DFT results

| compound | space group | functional | result |
|---|---|---|---|
| F8Pu2Y | #12 | r²SCAN+U | Y–F nearest-neighbor distance 2.15 Å; Pu–F nearest-neighbor distance 2.35 Å |
| RbCeO(AsO4) | C2/c | r2SCAN | As–O nearest-neighbor distance 1.70 Å; Ce–O nearest-neighbor distance 2.09 Å; Rb–O nearest-neighbor distance 2.75 Å |
| Ca3N8Ta3V | #166 | r2SCAN | V–N nearest-neighbor distance 2.09 Å; Ta–N nearest-neighbor distance 2.10 Å; Ca–N nearest-neighbor distance 2.40 Å |
| AlFe8Zr3 | #156 | r2SCAN | d_NN(Fe–Fe) 2.45 Å; Zr–Fe nearest-neighbor distance 2.83 Å; Fe–Al nearest-neighbor distance 2.84 Å |
| MnNi2S6 | #12 | r²SCAN+rVV10 | Ni–S nearest-neighbor distance 2.23 Å; Mn–S nearest-neighbor distance 2.32 Å |
| AtCs5Pt2 | #140 | r2SCAN | Cs–Pt nearest-neighbor distance 3.32 Å; Cs–At nearest-neighbor distance 4.13 Å |
| Li2CoGeO4 | Pc | r²SCAN+U | Ge–O nearest-neighbor distance 1.76 Å; Li–O nearest-neighbor distance 1.93 Å; Co–O nearest-neighbor distance 1.97 Å |
| Mn3P2Ti | #12 | r2SCAN | Mn–P nearest-neighbor distance 2.20 Å; Ti–P nearest-neighbor distance 2.62 Å; Ti–Mn nearest-neighbor distance 2.77 Å |
| Ba4Ir2O10Ti | #36 | r2SCAN | Ti–O nearest-neighbor distance 1.79 Å; Ir–O nearest-neighbor distance 1.95 Å; Ba–O nearest-neighbor distance 2.61 Å |
| NdEuCuS3 | Pnma | r2SCAN | Cu–S nearest-neighbor distance 2.31 Å; Nd–S nearest-neighbor distance 2.86 Å; Eu–S nearest-neighbor distance 2.97 Å |
| Na3AlBr6 | Cmc21 | r²SCAN+rVV10 | Al–Br nearest-neighbor distance 2.30 Å; Na–Br nearest-neighbor distance 2.79 Å |
| Cu2Mn3Pd7 | #69 | r2SCAN | Mn–Pd nearest-neighbor distance 2.66 Å; Pd–Cu nearest-neighbor distance 2.67 Å; d_NN(Pd–Pd) 2.72 Å |
| C9H16DyNaO9 | P-1 | r²SCAN+rVV10 | H–O nearest-neighbor distance 1.02 Å; H–C nearest-neighbor distance 1.09 Å; C–O nearest-neighbor distance 1.25 Å; Dy–O nearest-neighbor distance 2.32 Å; Na–O nearest-neighbor distance 2.32 Å |
| low-temperature libethenite (dicopper hydroxide phosphate) | - | r2SCAN | H–O nearest-neighbor distance 0.97 Å; P–O nearest-neighbor distance 1.52 Å; Cu–O nearest-neighbor distance 1.92 Å |
| Cu2IrK2O6 | #166 | r2SCAN | Cu–O nearest-neighbor distance 1.80 Å; Ir–O nearest-neighbor distance 1.92 Å; K–O nearest-neighbor distance 2.76 Å |
| C8H20I4N2O2Pb | #15 | r²SCAN+rVV10 | N–H nearest-neighbor distance 1.03 Å; H–C nearest-neighbor distance 1.09 Å; C–O nearest-neighbor distance 1.42 Å; H–I nearest-neighbor distance 2.64 Å; Pb–I nearest-neighbor distance 3.19 Å |
| Sc4Ga5Si2 | P2/m | r2SCAN | d_NN(Si–Si) 2.29 Å; Ga–Si nearest-neighbor distance 2.42 Å; d_NN(Ga–Ga) 2.59 Å; Sc–Si nearest-neighbor distance 2.77 Å |
| C12H16CaCl2N4O4 | #15 | r²SCAN+rVV10 | H–Cl nearest-neighbor distance 2.18 Å; Ca–O nearest-neighbor distance 2.26 Å |
| Cu6Ga5Hf3 | #71 | r2SCAN | Cu–Ga nearest-neighbor distance 2.37 Å; Hf–Cu nearest-neighbor distance 2.82 Å |
| CaFe(NO)(CN)5·4H2O | #2 | r²SCAN+rVV10 | O–H nearest-neighbor distance 0.96 Å; O–N nearest-neighbor distance 1.12 Å; C–N nearest-neighbor distance 1.16 Å; Fe–N nearest-neighbor distance 1.65 Å; Ca–O nearest-neighbor distance 2.36 Å |
| Hf3Sn | #221 | r2SCAN | d_NN(Hf–Hf) 3.12 Å; Hf–Sn nearest-neighbor distance 3.12 Å |
| Rh3Sn2Ti2 | #160 | r2SCAN | Rh–Sn nearest-neighbor distance 2.64 Å; Ti–Rh nearest-neighbor distance 2.65 Å |
| Cu4Dy3Si4 | #71 | r2SCAN | d_NN(Si–Si) 2.40 Å; Cu–Si nearest-neighbor distance 2.44 Å; Dy–Si nearest-neighbor distance 2.91 Å; Dy–Cu nearest-neighbor distance 2.93 Å |
| NNiTe | #14 | r²SCAN+rVV10 | d_NN(N–N) 1.10 Å; Ni–Te nearest-neighbor distance 2.47 Å |